| formula | space group | method | bulk modulus B [GPa] |
|---|---|---|---|
| Li4CuAgGe2 | R-3m, #166 | r2SCAN+rVV10 | 59 |